DFT results

When B-doped wurtzite AlN with B on 16.7% of cation sites ((0001) growth plane, -2% biaxial strain, one quasi-random Al40B8N48 simulation cell, free of domain walls) is calculated with r2SCAN meta-GGA (remark: not checked against measurements; linear only in small strains), the e31 is -0.74 C/m2, the e15 is -0.37 C/m2 and the piezoelectric stress constant e31,f of a clamped thin film is -0.57 C/m2.